DFT results

Mo2 N3 Zr1 (Cmc2_1)
functional: PET-MAD-S 1.6 (machine-learned potential)
cell volume per atom: 10.9 Å^3/atom

Si2CGe (P3m1)
functional: PBE+D3(BJ)
electronic density of states near the Fermi level (within about 0.2 eV): 0.186 states/eV per atom

ordered In0.2Ga0.8As0.8Sb0.2 (R3m), (11-20) slab, 8.3 Å thick
functional: r²SCAN
remark: doubtful: it includes the strain energy of another functional's geometry
γ_surf: 0.57 J/m2

Ni1 Si2 Ti1, (100)-oriented slab, ≈8-Å-thick layer, indices in the ordered crystal's lattice basis
functional: r²SCAN
electronic density of states near the Fermi level (within about 0.2 eV): 0.402 states/eV per atom